Formula & Symmetry & Method & Result \\
\hline
PtCdSr$_3$O$_6$ & R$\bar{3}$c, no. 167 & r2SCAN meta-GGA & average phonon frequency of the Sr atoms 143 cm^-1; average phonon frequency of the Cd atoms 135 cm^-1; average phonon frequency of the Pt atoms 197 cm^-1; average phonon frequency of the O atoms 389 cm^-1 \\
BiLuCl$_6$ & C2, no. 5 & r²SCAN+rVV10 & average phonon frequency of the Lu atoms 100 cm^-1; average phonon frequency of the Bi atoms 83 cm^-1; average phonon frequency of the Cl atoms 162 cm^-1 \\